{"formula": "ReMo3S7Se", "sg": "P3m1", "case": "-2% biaxial strain parallel to (0001)", "xc": "PBE+D3(BJ)", "strain perpendicular to the (0001) plane [%]": 1.089}
{"formula": "klockmannite CuSe", "sg": "P63/mmc", "case": "+1.2% biaxial strain parallel to (0001)", "xc": "DFT-LDA", "strain perpendicular to the (0001) plane [%]": -0.514}
{"formula": "MoSeTe", "sg": "R3m", "case": "+1% biaxial strain in the (0001) plane", "xc": "PBE+D3(BJ)", "strain perpendicular to the (0001) plane [%]": -0.687}
{"formula": "Ni3IrSi8", "sg": "R-3m", "case": "-1.2% biaxial strain parallel to (0001)", "xc": "DFT (PBE)", "strain perpendicular to the (0001) plane [%]": 1.032}